Computed values

reactant complex of the gas-phase ligand exchange MoOF4 + SiH3N(CH3)2 → MoO(N(CH3)2)F3 + SiH3F, 2S+1 = 1 by r2SCAN-D4//ωB97X-D3(BJ) (remark: not checked against measurements) → enthalpy change from the free reactants at 298 K -78.8 kJ mol⁻¹
the reactant complex of the gas-phase ligand exchange WBr5 + BH3 → WHBr4 + BH2Br, doublet by PW6B95-D3(BJ)//ωB97X-D3(BJ) (remark: not checked against measurements; strong spin-orbit coupling is left out) → enthalpy change from the free reactants at 298 K -35.4 kJ mol⁻¹
reactant complex of the gas-phase reaction MoH2Cp2 + SiH3NHSiH3 → MoH(N(SiH3)2)Cp2 + H2, singlet; second reactant: a molecular model of an imide bridge; surface modeled: silicon nitride by ωB97M-V//ωB97X-D3(BJ) (remark: not checked against measurements) → enthalpy change from the free reactants at 298 K -30.7 kJ mol⁻¹
the product complex of the gas-phase ligand exchange NiCp2 + AlCl3 → NiCpCl + AlCpCl2, triplet by r2SCAN-D4//ωB97X-D3(BJ) (remark: not checked against measurements) → enthalpy change from the free reactants at 298 K -52.7 kJ mol⁻¹
pre-reaction complex of the gas-phase protolysis MoCl5 + (CH3)2NNH2 → Mo(CH3N(CH3)NH)Cl4 + HCl, spin multiplicity 2 by PBE0-D3(BJ)//ωB97X-D3(BJ) (remark: not checked against measurements) → enthalpy change from the free reactants at 298 K -106.8 kJ mol⁻¹
ScBr2I···AlBrI2 product complex formed by gas-phase ligand exchange between ScBr3 and AlI3, 2S+1 = 1 by PW6B95-D3(BJ)//ωB97X-D3(BJ) (remark: not checked against measurements) → enthalpy change from the free reactants at 298 K -152.4 kJ mol⁻¹
reactant-side complex (gas-phase protolysis, NbF5 + H2O2 → Nb(OOH)F4 + HF), 2S+1 = 1 by PBE0-D3(BJ)//ωB97X-D3(BJ) (remark: not checked against measurements) → enthalpy change from the free reactants at 298 K -64.6 kJ mol⁻¹
Ti(C2H5)Cl3···Al(C2H5)2Cl product complex formed by gas-phase ligand exchange between TiCl4 and Al(C2H5)3, 2S+1 = 1 by ωB97M-V//ωB97X-D3(BJ) (remark: not checked against measurements) → enthalpy change from the free reactants at 298 K -107.0 kJ mol⁻¹
intermediate complex in the ligand exchange ZnCl2 + AlI3 → ZnClI + AlClI2 in the gas phase, on the singlet surface, new bonds made with the old ones still present by PBE0-D3(BJ)//ωB97X-D3(BJ) (remark: not checked against measurements) → enthalpy change from the free reactants at 298 K -130.1 kJ mol⁻¹
pre-reaction complex of the gas-phase silylation CuCl + SiHCl3 → Cu(SiCl3) + HCl, 2S+1 = 1 by PW6B95-D3(BJ)//ωB97X-D3(BJ) (remark: not checked against measurements) → enthalpy change from the free reactants at 298 K -77.6 kJ mol⁻¹
reactant complex of the gas-phase abstraction Pt(MeCp)(CH3)3 + NH2 → Pt(cyclo[C(CH2)CHCHCHCH])(CH3)3 + NH3, spin multiplicity 2 by PW6B95-D3(BJ)//ωB97X-D3(BJ) (remark: not checked against measurements) → enthalpy change from the free reactants at 298 K -11.2 kJ mol⁻¹
product complex of the gas-phase reaction Al(CH3CH(CH3)O)(CH3)2 + Si(OCH3)(OSiH3)3 → Al(OSi(OSiH3)3)(CH3)2 + CH3CH(CH3)OCH3, singlet; second reactant: a molecular model of a methoxy group; surface modeled: silica by PBE0-D3(BJ)//ωB97X-D3(BJ) (remark: not checked against measurements) → enthalpy change from the free reactants at 298 K -144.3 kJ mol⁻¹
reactant complex of the gas-phase reaction Mo(MeCp)(CO)2(NO) + Si(OH)(NH2)3 → Mo(OSi(NH2)3)(CO)2(NO) + MeCpH, singlet; second reactant: a molecular model of a silanol on nitride; surface modeled: silicon nitride; MeCpH: 1-methylcyclopentadiene by r2SCAN-D4//ωB97X-D3(BJ) (remark: not checked against measurements) → enthalpy change from the free reactants at 298 K -26.8 kJ mol⁻¹
intermediate of the gas-phase ligand exchange Ir(MeCp)(cod) + AlH3 → IrH(cod) + AlH2(MeCp), singlet, with both the old and the new bonds; cod: 1,5-cyclooctadiene by PW6B95-D3(BJ)//ωB97X-D3(BJ) (remark: not checked against measurements) → enthalpy change from the free reactants at 298 K -64.5 kJ mol⁻¹
intermediate complex in the ligand exchange Rh(CH2CHCH2)(CO)2 + Al(CH3)3 → Rh(CH3)(CO)2 + Al(CH2CHCH2)(CH3)2 in the gas phase, on the singlet surface, new bonds made with the old ones still present by PW6B95-D3(BJ)//ωB97X-D3(BJ) (remark: not checked against measurements) → enthalpy change from the free reactants at 298 K -6.8 kJ mol⁻¹
exit-channel complex of the gas-phase WOCl4 + CH3 → WOCl3 + CH3Cl abstraction, spin multiplicity 2 by ωB97M-V//ωB97X-D3(BJ) (remark: not checked against measurements; strong spin-orbit coupling is left out) → enthalpy change from the free reactants at 298 K -138.3 kJ mol⁻¹